Calculated properties

At the r2SCAN+rVV10 level, a free-standing (001) film of 6 cation layers cut from polar orthorhombic (Pca21) Hf0.5Zr0.5O2 (polar axis c, Hf and Zr in alternate planes, 1×2 cell, with 2 × (OH⁻ added on the positive face and H⁺ added on the negative face) per 53 Å² cell) (remark: not checked against measurements) shows an effective coordination number in cation layer 1, counted from the positively polarized surface of 5.5, an effective coordination number in cation layer 2, counted from the positively polarized surface of 6.8, an effective coordination number in cation layer 3, counted from the positively polarized surface of 6.7, an effective coordination number in cation layer 4, counted from the positively polarized surface of 6.7, an effective coordination number in cation layer 5, counted from the positively polarized surface of 6.6 and an effective coordination number in cation layer 6, counted from the positively polarized surface of 5.4.